Calculated properties

At the BEEF-vdW level, a (11-20) thin film of TiRhGe (roughly 9 angstroms thick, using the ordered phase's crystallographic axes) shows a work function of 4.63 eV. According to HSE06, a neutral Nb vacancy (site 3 of 6) in Nb14PtSn (space group Cmmm) (32-atom cell) has a density of states within about 0.4 eV of the Fermi level of 0.832 states/eV per atom. According to LDA, the (100) surface of Ti2PtNi2 (space group P4/mbm) (13.4 Å film) (remark: doubtful: it includes the strain energy of another functional's geometry) has a surface energy of 2.67 J/m2. According to PET-OMAD-S (machine-learned potential), orthorhombic Pd3InSn2 (space group Cmcm) has a bulk modulus of 109 GPa. At the rVV10 level, a neutral S-on-Se antisite (site 3 of 3) in W3VS5Se3 (space group P3m1) (36-atom cell, from the pure elements) shows a formation energy of -0.73 eV. At the r²SCAN level, MgCu2SiS4 (space group I-42m) shows a lattice constant a of 5.392 Å and a lattice constant c of 10.23 Å. At the TM level, the neutral point defect V(Zn) in rhombohedral Sr2Rh3Zn (space group R-3m) (24-atom supercell, referenced to the pure elements) (remark: doubtful: it includes the strain energy of another functional's geometry) shows a formation energy of 2.51 eV. According to r²SCAN, YAlCO (space group P63mc) has a lattice constant a of 3.441 Å and a lattice constant c of 10.45 Å. According to r²SCAN, the neutral point defect V(Cu) (site 1 of 4) in triclinic Pt3Cu7 (space group P-1) (periodic cell with 30 atoms) has a density of states within about 0.4 eV of the Fermi level of 0.484 states/eV per atom. According to HSE06, BaGe3 (space group I4/mmm) has a density of states within about 0.4 eV of the Fermi level of 0.353 states/eV per atom. According to PBEsol, the (100) tetragonal ErFe2Si2 surface (space group I4/mmm) (5.8 Å thick) has a magnetic moment of 1.09 μB/atom. According to r²SCAN, the neutral point defect V(In) (site 5 of 6) in monoclinic In6AlP4As3 (space group Cm) (42-atom supercell, referenced to the pure elements) has a formation energy of 3.75 eV. According to r²SCAN, hexagonal SrPtIn (space group P-62m) has a calculated band gap of 0.00 eV. According to HSE06, the neutral point defect Sb(Bi) in cubic Y4Sb3Bi (space group Pm-3m) (periodic cell with 32 atoms) has a calculated gap between filled and empty levels of 0.000 eV. According to optB88-vdW, tetragonal Ti2Ir13Rh (space group P42/mcm) (middle pair) has a density of states within about 0.4 eV of the Fermi level of 0.769 states/eV per atom. According to r²SCAN+D3(BJ), the (010) surface of MgPd6Zn5 (space group Cmmm) (18.4 Å film) has a density of states within about 0.2 eV of the Fermi level of 0.309 states/eV per atom. According to HISS+SOC, the neutral point defect V(La) (3-fold site) in tetragonal La8Ge5Sb (space group I-4) (periodic cell with 28 atoms) (remark: doubtful) has a density of states within about 0.4 eV of the Fermi level of 0.317 states/eV per atom. According to r²SCAN, the point defect In(Sn) (site 4 of 4) in trigonal Pb2Sn4S3Se3 (space group P3m1) (1 of 12 replaced) has a lattice constant a of 4.212 Å, a lattice constant c of 20.68 Å, a mean distance from the doped site to its 6 nearest neighbours of 2.997 Å and a change in volume per atom of 0.017 %. At the PBEsol level, the point defect C(N) (next to 3 Cr and 3 Nb) in trigonal Cr2NbMoN4 (space group P3m1) (1 of 16 replaced) shows a density of states within about 0.4 eV of the Fermi level of 0.500 states/eV per atom. At the HSE06 level, the (11-20) rhombohedral Y2ScAlO6 surface (space group R-3) (5.5 Å thick) shows a calculated smallest direct gap of 5.106 eV. According to PBEsol, Pd substituting for Ni (site 1 of 4) in Fe4CoNi11 (space group P4/mmm) (4.55% Pd) has a density of states within about 0.4 eV of the Fermi level of 0.835 states/eV per atom, a spin polarisation near the Fermi level of -56.43 %, a net spin moment of the cell of 39.98 μB and a largest spin moment on one atom of 2.912 μB. According to DD-RSH-CAM, rhombohedral Zn2SeTe (space group R3m) has a calculated widest gap near the Fermi level of 1.877 eV and a calculated gap between filled and empty levels of 1.877 eV. As measured, ZnSe0.5Te0.5 (alloy, F-43m) has a band gap of 2.3 eV. According to LDA, the neutral point defect Ni(Ag) in trigonal Ni2AgAl3 (space group P3m1) (24-atom supercell, referenced to the pure elements) (remark: doubtful: it includes the strain energy of another functional's geometry) has a formation energy of 0.11 eV. At the r²SCAN+SOC level, the (111) facet of cubic tantalum dihydride (TaH2) (space group Fm-3m) (15.6 Å thick) shows a work function of 4.03 eV.